DFT results

## gas-phase ligand exchange Al(N(CH3)2)3 + BH3 → AlH(N(CH3)2)2 + BH2N(CH3)2
ωB97X-D3(BJ) results
ΔSr(T = 298 K, P = 1 bar): 26.2 J/(mol K)
ΔZPVE from reactants to products: 8.5 kJ mol⁻¹

## the gas-phase abstraction Si(CH3)3(N(CH3)2) + CH3 → Si(CH2)(CH3)2(N(CH3)2) + CH4
ωB97X-D3(BJ) results
ΔSr(T = 298 K, P = 1 bar): -1.6 J/(mol K)
ΔZPVE from reactants to products: 4.1 kJ mol⁻¹

## gas-phase ligand exchange NbH3Cp2 + SiH3N(CH3)2 → NbH2(N(CH3)2)Cp2 + SiH4
ωB97X-D3(BJ) results
ΔSr(T = 298 K, P = 1 bar): -30.7 J/(mol K)
ΔZPVE from reactants to products: -4.5 kJ mol⁻¹

## the gas-phase silylation ZrCl4 + SiHCl3 → Zr(SiCl3)Cl3 + HCl
ωB97X-D3(BJ) results
ΔSr(T = 298 K, P = 1 bar): -2.0 J/(mol K)
ΔZPVE from reactants to products: -7.2 kJ mol⁻¹

## the gas-phase oxidative addition MoI4 + HCl → MoHClI4
ωB97X-D3(BJ) results
ΔSr(T = 298 K, P = 1 bar): -134.3 J/(mol K)
ΔZPVE from reactants to products: 7.2 kJ mol⁻¹

## gas-phase reaction Si(CH3)3(NHSi(CH3)3) + Si(O)(OSiH3)3 → Si(CH2)(CH3)2(NHSi(CH3)3) + Si(OH)(OSiH3)3, second reactant: a molecular model of a non-bridging oxygen, which is an Si-O radical; surface modeled: silica
ωB97X-D3(BJ) results
ΔSr(T = 298 K, P = 1 bar): 3.3 J/(mol K)
ΔZPVE from reactants to products: -4.4 kJ mol⁻¹

## B(CH3)3 + SiH2 → CH3B(CH3)SiH2CH3 (insertion, gas phase)
ωB97X-D3(BJ) results
ΔSr(T = 298 K, P = 1 bar): -140.1 J/(mol K)
ΔZPVE from reactants to products: 15.1 kJ mol⁻¹

## gas-phase oxidative addition of HCl to Ni(PF3)3 to form NiHCl(PF3)3
ωB97X-D3(BJ) results
remark: the path may end in a higher isomer of the product
ΔSr(T = 298 K, P = 1 bar): -153.1 J/(mol K)
ΔZPVE from reactants to products: 8.1 kJ mol⁻¹

## the gas-phase oxidative addition Ru(cod)(CO)2 + NH3 → RuH(NH2)(cod)(CO)2, cod: 1,5-cyclooctadiene
ωB97X-D3(BJ) results
ΔSr(T = 298 K, P = 1 bar): -161.8 J/(mol K)
ΔZPVE from reactants to products: 5.6 kJ mol⁻¹

## SiH2Cl2 + HCl → SiHCl3 + H2 (gas-phase protonolysis)
ωB97X-D3(BJ) results
ΔSr(T = 298 K, P = 1 bar): -29.0 J/(mol K)
ΔZPVE from reactants to products: -8.3 kJ mol⁻¹

## the gas-phase reaction HfCl4 + SiF(OSiH3)3 → HfCl3F + SiCl(OSiH3)3, second reactant: a molecular model of a fluoride; surface modeled: silica
ωB97X-D3(BJ) results
ΔSr(T = 298 K, P = 1 bar): 31.3 J/(mol K)
ΔZPVE from reactants to products: -2.0 kJ mol⁻¹

## gas-phase protolysis Mo(CH2CHCH2)Cp(CO)2 + HCl → Mo(CH2CHCH2)Cl(CO)2 + CpH
ωB97X-D3(BJ) results
ΔSr(T = 298 K, P = 1 bar): 50.1 J/(mol K)
ΔZPVE from reactants to products: 4.7 kJ mol⁻¹

## gas-phase conversion of CuCl to Cu(SiHCl2) via silylation by SiH2Cl2 with release of HCl
ωB97X-D3(BJ) results
ΔSr(T = 298 K, P = 1 bar): 2.6 J/(mol K)
ΔZPVE from reactants to products: -5.4 kJ mol⁻¹

## formation of MoO2Br and SiBrCl3 from MoO2Br2 and SiCl3 via gas-phase abstraction
ωB97X-D3(BJ) results
ΔSr(T = 298 K, P = 1 bar): 8.3 J/(mol K)
ΔZPVE from reactants to products: -0.2 kJ mol⁻¹

## the gas-phase silylation SiH2Cl2 + Si2H6 → SiH3SiHCl2 + SiH4
ωB97X-D3(BJ) results
ΔSr(T = 298 K, P = 1 bar): -3.1 J/(mol K)
ΔZPVE from reactants to products: -2.5 kJ mol⁻¹

## gas-phase oxidative addition of SiH4 to MoI4 to form MoH(SiH3)I4
ωB97X-D3(BJ) results
remark: a species has a lower, rearranged form
ΔSr(T = 298 K, P = 1 bar): -141.3 J/(mol K)
ΔZPVE from reactants to products: 8.0 kJ mol⁻¹

## gas-phase oxidative addition of SiH2Cl2 to Ru(CO)4 to form Ru(SiH2Cl)Cl(CO)4
ωB97X-D3(BJ) results
ΔSr(T = 298 K, P = 1 bar): -177.5 J/(mol K)
ΔZPVE from reactants to products: 5.9 kJ mol⁻¹

## the gas-phase reaction Ru(C2H5)Cp(CO) + SiH3OH → RuH(OSiH3)(C2H5)Cp(CO), second reactant: a molecular model of a lone silanol, in its smallest model; surface modeled: silica
ωB97X-D3(BJ) results
remark: a species has a lower, rearranged form
ΔSr(T = 298 K, P = 1 bar): -176.6 J/(mol K)
ΔZPVE from reactants to products: 5.8 kJ mol⁻¹

## bimolecular gas-phase addition step SiH4 + OsO4 → OsO3(SiH3)(OH)
ωB97X-D3(BJ) results
remark: a species has a lower, rearranged form
ΔSr(T = 298 K, P = 1 bar): -121.2 J/(mol K)
ΔZPVE from reactants to products: 14.7 kJ mol⁻¹

## gas-phase reaction MoCl5 + C6H5OH → Mo(OC6H5)Cl4 + HCl, second reactant: a molecular model of a phenolic hydroxyl; surface modeled: an oxidised carbon mask, or a resist
ωB97X-D3(BJ) results
ΔSr(T = 298 K, P = 1 bar): -23.6 J/(mol K)
ΔZPVE from reactants to products: -12.0 kJ mol⁻¹

## vapor-phase exchange reaction of NbCl5 with SiH3N(CH3)2 yielding Nb(N(CH3)2)Cl4 and SiH3Cl
ωB97X-D3(BJ) results
ΔSr(T = 298 K, P = 1 bar): 1.0 J/(mol K)
ΔZPVE from reactants to products: -0.6 kJ mol⁻¹

## vapor-phase conversion of TaI5 and Al(CH3)2Cl into TaClI4 and Al(CH3)2I by exchange of ligands
ωB97X-D3(BJ) results
ΔSr(T = 298 K, P = 1 bar): 9.9 J/(mol K)
ΔZPVE from reactants to products: 0.4 kJ mol⁻¹

## gas-phase oxygen transfer Ir(acac)(CO)2 + N2O → IrO(acac)(CO)2 + N2, acac: acetylacetonate
ωB97X-D3(BJ) results
ΔSr(T = 298 K, P = 1 bar): 12.6 J/(mol K)
ΔZPVE from reactants to products: -10.0 kJ mol⁻¹

## MoCl4 + HCOOH → Mo(HCOO)Cl3 + HCl (gas-phase protonolysis)
ωB97X-D3(BJ) results
ΔSr(T = 298 K, P = 1 bar): -16.5 J/(mol K)
ΔZPVE from reactants to products: -10.5 kJ mol⁻¹